Simulation summary

Calculations on CuSmLaBaO5 [No. 65] with r2SCAN+rVV10 yield a volume of 14.5 Å³ per atom.
Calculations on Ta5W2 [R-3m] with r2SCAN yield a ratio of the second-greatest to the greatest of the three principal plasma energies of 1, a share of sunlight that a flat surface absorbs of 35 %, a transmittance of daylight through a film 200 nm thick of 0.00 %, a plasmonic quality −ε1/ε2 at 555 nm of 0.00, a reflectance at 555 nm of 49 % and a contrast of the reflectance between polarisations at 555 nm of 4 points.
Calculations on FeSc6Sb2 [No. 189] with the RPA on the rivals' mixture (on r2SCAN's orbitals) yield an energy above the rivals' mixture by the RPA of -3 meV per atom.
Calculations on CaAl2O4 [P21/c] with HSEsol yield a computed band gap of 6.25 eV.
With r2SCAN, we obtain for Cu2ZrSi2 [No. 139] a mean ε2 of the transitions between bands from 800 to 2500 nm of 41.3, a mean absorption of a small sphere in water from 700 to 1350 nm of 4.6 μm² per μm³ and a mean absorption of a small sphere in water from 400 to 700 nm of 13.7 μm² per μm³.
Calculations on NaInCl3 [P-31m] with r2SCAN+rVV10 yield a magnetic moment of 0.00 μB per atom.
Calculations on the (001) surface of BiCuPdS3 [P212121] with r2SCAN yield an ionization energy of 5.28 eV.
Calculations on Os3TaSc2 [No. 65] with r2SCAN yield a magnetic moment of 0.00 μB per atom.
Calculations on GaPtHo [No. 62] with r2SCAN yield a phonon-limited resistivity at 300 K of 33.1 μΩ cm.
Calculations on Sc3Se4 [C2/m] with r2SCAN+rVV10 yield a volume of 22.4 Å³ per atom.
With r2SCAN, we obtain for Lu2SrO4 [No. 63] a lattice thermal conductivity in its best direction at 300 K by the Boltzmann equation in r2SCAN of 12.42 W/(m K) and a rise in the lattice thermal conductivity in r2SCAN at 300 K with one isotope of each element of 0.2 %.
With the Boltzmann equation for a metal (r2SCAN, scaled by Ziman's formula, with PBEsol's spin-orbit correction), we obtain for Hf6C [No. 148] (spin-orbit: if heavy) a phonon-limited resistivity at 77 K by Ziman's formula in r2SCAN, with any correction for spin-orbit coupling of 22.44 μΩ cm.